Calculated properties

compound & space group & case & method & result \\
\hline
NbHfPb2O6 & P4/mmm & biaxial ε∥ = +2.4%, (110) plane & DFT-PBEsol & density of electronic states g(E) within roughly 0.2 eV on either side of the Fermi level 0.371 states/eV per atom; E$_{strain}$ 12.01 meV per atom; mean biaxial stress (tension positive) 5.988 GPa \\
VAlSe3 & R32 & - & PBEsol+U & density of electronic states g(E) within roughly 0.2 eV on either side of the Fermi level 0.063 states/eV per atom; spin polarization around the Fermi energy 65.73 %; maximum local spin moment 2.036 μ_B \\